Simulation summary

r2SCAN+rVV10 predicts that open-framework Si (Si24) [Cmcm] (-1.5% biaxial strain in the (100) plane) has a hole effective mass (harmonic mean over directions) of 0.295 m0, an E(ε) − E(0) of 6.331 meV atom⁻¹ and an avg. in-plane stress (+ = tension) of -3.216 GPa. In the lab, unstrained Si (Fd-3m) shows a hole mass of 0.56 m_e (single value). DFT-LDA predicts that ordered Hf0.5Zr0.5C [P4/mmm, #123] has a cell volume per atom of 12 A^3/atom. LAK gives ordered ZnS0.5Se0.5 [P-4m2, #115] (+1% biaxial strain parallel to (001)) a calculated band gap Eg of 2.4 eV. HSE06@PBE predicts that ordered Mg0.5Cd0.5Te [R3m, #160] has a calculated band gap Eg of 1.9 eV. DFT (PBEsol) gives ordered PtSi0.25Ge0.75 [Pm, #6] (+0.5% biaxial strain parallel to (010)) a d_max from Si to its first coordination shell of 2.617 angstrom and a lattice strain Δd/d0 of the (010) planes of -0.621 %. DFT (PBE) predicts that Li2GaAlGe2 [R3m, #160] ([11-20], [0001] shear strain component = +1.8%) has a calculated band gap Eg of 0.0 eV. SevenNet-0 (machine-learned potential) predicts that titanium orthosilicate [Fmmm, #69] has a bulk modulus B of 98 GPa. DFT (PBEsol) gives ordered Hf0.8Zr0.2N [R-3m, #166] (+1% biaxial strain parallel to (010)) a cell volume per atom of 12 A^3/atom. LAK gives BeSeO4 [I-4] an enthalpy of formation of -1.5 eV/atom. In the lab, BeSeO4 (phase not stated) shows a formation enthalpy of -890.36 kJ/mol (298.15 K). LAK gives an isolated sheet of SnZnSSe (remark: doubtful) a conduction band minimum below the vacuum level of 4.3 eV. DFT-LDA gives niobium mononitride [Fm-3m, #225] an a of 4.357 angstrom, a D_calc of 8.584 g cm⁻³ and a mean nearest-neighbour (NN) spacing of 2.179 angstrom. In the lab, NbN (Fm-3m) shows a = 4.375 Å (B1) and a density of 8.4 g/cm³ (NaCl type). SevenNet-l3i5 (machine-learned potential) gives Rb2TaNbO6 [Pmm2, #25] a cell volume per atom of 14 A^3/atom. DFT (PBE) gives ordered AlP0.25As0.75 [Cm, #8] a calculated minimum direct energy gap of 1.760 eV. DFT-LDA predicts that SrGa2Al2 [Imm2, #44] (remark: doubtful: it includes the strain energy of another functional's geometry) has an enthalpy of formation of -0.3 eV/atom. DFT (PBE) predicts that ordered Mg0.5Zn0.5O [R-3m, #166] (-0.75% biaxial strain parallel to (0001)) has a cell volume per atom of 10 A^3/atom. DFT (PBE) gives Ge2Sc2S2Te3 [Cm, #8] (at a pressure of 3 GPa) a hole effective mass (harmonic mean over directions) of 0.372 m0.